Computed values

tetragonal Zr$_{2}$PdSb$_{3}$ (zirconium palladium antimonide) (#115), neutral Sb vacancy (5-fold site), 24-atom simulation cell, with respect to the elemental phases; PET-OMAD-S (machine-learned potential); formation energy 2.60 eV
triclinic ordered In$_{0.75}$Ga$_{0.25}$P$_{0.25}$As$_{0.75}$ (#1), substitutional C on the As site (next to 4 In), 1-in-12 replacement; r²SCAN+rVV10; substitution energy 2.96 eV
tetragonal Pd-Ga-Al compound PdGaAl (#107), (100) facet, 8.3 Å thick layer; r²SCAN; density of states within about 0.2 eV of the Fermi level 0.267 states/eV per atom
V2WFe (Fm-3m), (110) surface, 4.2 Å film; HSE (remark: doubtful: it includes the strain energy of another functional's geometry); surface energy 3.17 J/m²
tetragonal BaRuP (barium ruthenium phosphide) (#129), (101) facet, 11.2 Å thick layer; r²SCAN+SOC; work function 3.10 eV
monoclinic CuSn$_{2}$GaO$_{4}$ (copper tin gallium oxide) (#12), (100) facet, 5.6 Å thick layer; GGA-PBEsol; electron affinity 2.68 eV
tetragonal Mg-Pd-Al compound Mg$_{5}$PdAl (#123), substitutional Cu on the Mg site (14-fold site), 1-in-20 replacement; r²SCAN; lattice constant a 4.513 Å; lattice constant c 6.837 Å; mean distance from the doped site to its 14 nearest neighbours 3.051 Å; change in volume per atom -2.239 %
monoclinic NbVO$_{5}$ (niobium vanadium oxide) (#11), (010) facet, 7.4 Å thick layer; HSE; surface energy 0.55 J/m²
Sn4TeS7 (P3m1); r²SCAN (remark: doubtful: it includes the strain energy of another functional's geometry); formation energy -0.45 eV per atom
MgY2Sc (P4mm), (110) surface, 9.9 Å film; HSE; work function 3.08 eV
cubic Ca-Pt-Au compound Ca$_{2}$PtAu (#225), neutral N interstitial, 32-atom simulation cell, with respect to the elemental phases; GGA-PBEsol (remark: doubtful); formation energy -0.03 eV
orthorhombic Ti$_{2}$VO$_{4}$ (titanium vanadium oxide) (#43); r²SCAN (remark: doubtful); net magnetic moment 0.14 μB per atom